PBE+D3(BJ) run on potassium tetrafluoroaluminate (space group I4̄m2), K-site Cs, 1 out of 8 (remark: doubtful: it includes the strain energy of another functional's geometry) finished: energy of substitution = 0.10 eV
r²SCAN run on TiZrHfN₃(0 1 0) surface (space group Imm2), 4.4 Å thick film finished: work function φ = 2.57 eV